DFT results

## Q³ α-cristobalite SiO2(101) surface (4.9 SiOH nm⁻²), band of the Si-O stretch of OH bonded to Si (mixed with the bend of OH bonded to Si; motion of the slab's own bonds; the lower in wavenumber of 2 such; one mode per cell) at the reacting site before the step O-MoOCl3* + H2S → O-MoOCl2(SH)* + HCl (earlier: MoOCl4 binds at O-H and loses Cl as HCl), 1.6 nm² cell
DFT (PBEsol) results
remark: not checked against measurements; less sure, as it couples to atoms that were held
out-of-plane IR intensity per cell: 34 km/mol